Calculated properties

SiH4 on the Si-terminated IrSi(011) surface (axes b < a < c) with a precoverage of 8.9 Cl per nm², lateral cell area: 1.57 nm²; r2SCAN+rVV10//rev-vdW-DF2 (remark: the same calculation in rev-vdW-DF2 missed its lab check on clean surfaces; an adsorbed state may be short-lived); adsorption energy relative to that on the clean surface (positive = destabilized): 0.11 eV
gas-phase ligand exchange between TiHCl3 and SiH4 to form TiH2Cl2 and SiH3Cl; ωB97X-D3(BJ); activation entropy at 298 K and 1 bar relative to the separated reactants on the singlet surface: -150.2 J/(mol K); zero-point energy correction to the activation enthalpy from separated reactants (singlet pathway): 10.6 kJ/mol
amorphous multicomponent oxide with In, Ga and Zn cations in a mole ratio of 1:1:4, O atom (bonded to 1 In, 1 Ga and 1 Zn; 3.13 Å from the defect) at an O vacancy (charge 0; the missing O was bonded to 1 In, 1 Ga and 2 Zn; nearest metals Ga at 1.6 Å, Zn at 1.7 Å, In at 2.1 Å, Zn at 2.6 Å and Ga at 3.3 Å); DFT-r2SCAN (remark: not checked against measurements; a learned potential made the glass; with the core hole its sign may differ); initial-state O 1s core-level binding energy shift relative to the O average in the defect-free film: -0.02 eV; initial-state O 1s core-level shift (CLS) from the same atom's binding energy in the pristine structure: 0.11 eV
NH2 adsorbed on Al-terminated D023-ZrAl3(110); RPBE//rev-vdW-DF2 (remark: the same calculation in rev-vdW-DF2 missed its lab check); formation energy referenced to gas-phase NH3 and H2: -1.15 eV
In2O3 in the amorphous state, In atom (bonded to 6 O; 2.25 Å from the defect) at an O vacancy holding one H (charge +1; as H on metal; the missing O was bonded to 4 In; nearest metals In at 1.9 Å, In at 2.2 Å, In at 2.2 Å, In at 2.7 Å and In at 3.4 Å); DFT-r2SCAN (remark: not checked against measurements; a learned potential made the glass; without the cell's charged background, about 0.2 eV higher per unit of positive charge; with the core hole its sign may differ); initial-state In 1s core-level binding energy shift relative to the In average in the defect-free film: 0.48 eV; initial-state In 1s core-level shift (CLS) from the same atom's binding energy in the pristine structure: 0.16 eV
gas-phase reaction [Cd(OEt)2]2 → 2 Cd(OEt)2; ωB97M-V//PBE0-D3(BJ) (remark: not checked against measurements); free energy change ΔG for the reaction at 700 K, 1 bar: 31 kJ/mol
Si-Si bond cleavage in Si(OH)3-SiH(SiH3)2 (a cluster model of silicon) by HF in aqueous solution, associative attack at 1 molar etchant, with 3 more water molecules included explicitly; PBE0-D3(BJ)/SMD//B3LYP-D4 (remark: this method missed its lab check); Gibbs energy of activation at 25 °C taken as the largest increase from the reactants or any preceding minimum: 60.7 kJ/mol; lg(k/s⁻¹) per bond from Eyring theory at 25 °C and c(etchant) = 1 mol/L: 2.2
amorphous GaZnO_x (Ga/Zn = 1/2), O atom (bonded to 2 Ga and 2 Zn; 2.74 Å from the defect) at an O vacancy (charge 0; the missing O was bonded to 1 Ga and 3 Zn; nearest metals Ga at 1.4 Å, Zn at 1.6 Å, Zn at 2.2 Å, Zn at 2.3 Å and Zn at 3.2 Å); DFT-r2SCAN (remark: not checked against measurements; a learned potential made the glass; with the core hole its sign may differ); initial-state O 1s core-level binding energy shift relative to the O average in the defect-free film: -0.09 eV; initial-state O 1s core-level shift (CLS) from the same atom's binding energy in the pristine structure: -0.21 eV
gas-phase dissociative ionization e⁻ + WO2H(OiPr) → WO2H + OiPr⁺ (rearranged) + 2 e⁻; CCSD(T)//ωB97X-D3(BJ) (remark: not checked against measurements; some of this molecule's thresholds have a large triples correction); thermochemical onset at 0 K: 10.87 eV
WO3 in the amorphous state, reaction W-O + H2S → W-SH + H-O of one molecule with one W-O bond, attack on the W of an WO5 unit at one 1.94 Å bond chosen for a low saddle point, leaving O shared by 2 W with a bridging angle of 105°; r2SCAN+rVV10 (remark: not checked against measurements; a learned potential made the glass; other bonds change too; its cells are open ones, with large voids; the search is unsure in glasses with a metal; counted from a lower form of the glass); energy of the pre-reaction complex relative to the gas-phase molecule and the bare glass: -0.93 eV
gaseous In(NMe2), name: (dimethylamido)indium; binary-encounter-Bethe (BEB) theory on G0W0 levels//ωB97X-D3(BJ) (remark: not checked against measurements); 8 eV total electron ionisation (EI) cross-section: 0.0728 Å²; 10 eV total electron ionisation (EI) cross-section: 0.836 Å²; 12 eV total electron ionisation (EI) cross-section: 1.64 Å²; 15 eV total electron ionisation (EI) cross-section: 3.17 Å²; 20 eV total electron ionisation (EI) cross-section: 6.02 Å²; 30 eV total electron ionisation (EI) cross-section: 9.95 Å²
gaseous NbF5(OMe2), name: (dimethyl ether)pentafluoroniobium; binary-encounter-Bethe (BEB) theory on G0W0 levels//ωB97X-D3(BJ) (remark: not checked against measurements); maximum total electron-impact ionization cross section: 17.0 Å²; electron kinetic energy at the ionisation cross-section peak (E_peak): 103 eV
argutite (germanium dioxide), vanadium on the Ge site, charge 0, spin 1/2, about D2h symmetry, nucleus: Ge with 6 O at 1.88 to 1.91 Å, 3.43 Å from the atom with the most spin, mean of 4 alike; r2SCAN on HSE06 geometries; germanium-73 quadrupole coupling constant (QCC): 15.1 MHz; spin-up minus spin-down electron count in the atom's Voronoi cell: 0.003 electrons
CH3C(CH)OH* dissociating to CH3C(CH)O* + H* on Al/Cu-terminated η2-CuAl(001) (b < c < a); rev-vdW-DF2; r(O···H) of the scissile bond in the transition structure: 1.31 Å; imaginary frequency of the transition state (magnitude, rigid slab): 1349 cm^-1; Q_ads^TS (Bader, net): -1.51 e; ZPE(TS) − ZPE(reactant state): -0.18 eV
hydroxylated alpha-Al2O3 (0001) carrying 15.3 × 10¹⁴ bridging OH/cm², band of the O-H stretch of hydrogen-bonded OH bonded to two Al (one mode per cell) at the reacting site after the step Ru(dmbd)(CO)3 → Ru(dmbd)(CO)2* + CO (dmbd = 2,3-dimethylbutadiene), A_cell = 1.4 nm²; DFT-PBEsol (remark: not checked against measurements; the product may have lower forms); IR intensity per cell from the dynamic dipole normal to the surface: 70 km/mol
heavily doped AlAs (F-43m) with 1.56% substitution of As by O ([O] = 3.4×10²⁰ cm⁻³), periodic doping, neutral charge state, lattice vectors held at pristine r2SCAN values, 3m symmetry at the dopant, SOC off; LAK on r2SCAN geometries (remark: not checked against measurements; other states lie between the host-like edges); calculated gap between occupied and unoccupied bands of the doped supercell at the sampled k-points: 0.730 eV